Calculations on Ni5Cu (P-6m2) (+0.75% biaxial strain in the (0001) plane) with vdW-DF2 yield a density of states within about 0.2 eV of the Fermi energy of 1.709 states/eV per atom, a spin polarization P close to the Fermi level of -76.77 % and a maximum atom-resolved spin moment of 0.582 μB. With PET-OMAD-S (machine-learned potential), we obtain for orthorhombic Ge$_{13}$C (Imm2) an incompressibility of 71 GPa. With G0W0+BSE, we obtain for orthorhombic TiSi$_3$O$_8$ (Cmmm) a binding energy E$_{bind}$ of the lowest momentum-direct exciton of 0.764 eV and a refractive index at 589 nm including excitonic effects of 1.999. Calculations on NiCu5Pd3 (Imm2) with SevenNet-0 (machine-learned potential) yield a lowest optical phonon frequency at Γ (imaginary shown as negative) of 94.73 cm-1. With hybrid DFT (HSE06), we obtain for orthorhombic Pd$_3$Au$_3$In$_2$ (Pmmm) (-1.5% axial strain in the [001] direction) a calculated E$_g$ of 0.0 eV. With DFT (r2SCAN), we obtain for hexagonal Ti$_2$Se (P6$_3$/mmc) (lattice parameters set to Hf$_2$Se values) a density of states within about 0.2 eV of the Fermi energy of 0.891 states/eV per atom, a Voigt–Reuss–Hill shear modulus of 44.91 GPa, an E$_{VRH}$ of 104.2 GPa, an elastic stiffness coefficient c$_{11}$ of 98.28 GPa, an elastic stiffness coefficient c$_{12}$ of 27.35 GPa and an elastic stiffness coefficient c$_{13}$ of 15.14 GPa. Calculations on Ni5Au2Sn (I4/mmm) with vdW-DF-cx (remark: doubtful: it includes the strain energy of another functional's geometry) yield a formation enthalpy of 0.0 eV per atom. With MACE-MPA-0 (machine-learned potential), we obtain for Ir3Si (Fm-3m) a V/N of 14 Å^3/atom. With EAM (force field), we obtain for tetragonal MgTaAg$_6$ (P4/mmm) (remark: without LO-TO splitting) an ω$_{max}$(Γ) of 271 cm-1. With DFT (PBEsol), we obtain for ScPt5As (P4/mmm) an elastic stiffness coefficient c$_{33}$ of 299.1 GPa, an elastic stiffness coefficient c$_{44}$ of 84.45 GPa, a VRH Poisson's ratio of 0.332, a polycrystalline longitudinal elastic wave velocity v$_l$ of 4.474 km s⁻¹, a speed of sound (shear waves, polycrystal) of 2.244 km s⁻¹ and a Debye temperature from elastic wave velocities of 297.7 K. Calculations on CrCoFe6 (I4/mmm) with DFT (r2SCAN) (remark: doubtful) yield a V/N of 12 Å^3/atom. With DFT (r2SCAN), we obtain for rhombohedral Cd$_2$InSbO$_6$ (R3) (uniaxial ε_[0001] = +2.25%, ε$_⊥$ = 0) a directionally averaged hole effective mass (harmonic mean) of 2.248 m_0, a strain energy per atom of 3.425 meV per atom and a σ$_{uniaxial}$ (tensile > 0) of 4.260 GPa. With DFT (PBEsol), we obtain for tetragonal CuGaSe$_2$ (P4$_2$/m) an onset energy of strong light absorption (abs. coeff. 10/μm) of 2.422 eV, a R(589 nm) of 27.47 %, a real refractive index (589 nm) of 3.201, an optical constant k at λ = 589 nm of 0.067, a real refractive index (193 nm) of 2.020 and an optical constant k at λ = 193 nm of 2.025. In experiments on CuGaSe2 (I-42d), the refractive index is 2.97 (single crystal, at 810 nm). Calculations on hexagonal LaAu$_5$ (P6/mmm) with SCAN+rVV10 yield a V/N of 20 Å^3/atom. Calculations on orthorhombic Mg$_3$NbIr$_4$ (Cmmm) with DFT (r2SCAN) yield a crystallographic density D$_x$ of 12.84 g/cm3 and a mean nearest-neighbour distance of 2.682 Å. With AM05, we obtain for hexagonal LaB$_4$C$_4$ (P-6m2) (+2.4% equibiaxial strain in (0001)) a density of states within about 0.2 eV of the Fermi energy of 0.444 states/eV per atom. Calculations on monoclinic CuMoO$_4$ (C2/c) with vdW-DF yield a density of states within about 0.4 eV of the Fermi energy of 0.205 states/eV per atom, a spin polarization P close to the Fermi level of -8.21 % and a maximum atom-resolved spin moment of 0.504 μB. Calculations on tetragonal FeCo$_8$ (I4/mmm) (-1% axial strain in the [110] direction) with DFT (PBEsol) yield a net magnetic moment μ of 1.7 μB/atom. With hybrid DFT (HSE06), we obtain for orthorhombic KNp$_2$Te$_6$ (Immm) a net magnetic moment μ of 0.7 μB/atom. With DFT (r2SCAN), we obtain for tetragonal Nb$_3$Mo$_3$Ni$_2$ (P4mm) a calculated E$_g$ of 0.0 eV. With SevenNet-l3i5 (machine-learned potential), we obtain for stannite Cu2CdSnSe4 (I-42m) (-1% uniaxial strain along [100]) a strain energy per atom of 0.234 meV per atom and a σ$_{uniaxial}$ (tensile > 0) of -0.288 GPa. With DFT (PBEsol), we obtain for Fe6GaGe2 (P-62m) an elastic stiffness coefficient c$_{13}$ of 148.8 GPa, an elastic stiffness coefficient c$_{33}$ of 170.5 GPa, an elastic stiffness coefficient c$_{44}$ of 40.39 GPa, a maximum atom-resolved spin moment of 2.208 μB, a VRH Poisson's ratio of 0.389 and a polycrystalline longitudinal elastic wave velocity v$_l$ of 5.113 km s⁻¹. With DFT (PBEsol), we obtain for BaMg2Hg3O6 (C2/m) a formation enthalpy of -1.6 eV per atom. With PET-OMat-S (machine-learned potential), we obtain for tetragonal Li$_3$BiSe$_4$ (I-42m) an incompressibility of 24 GPa.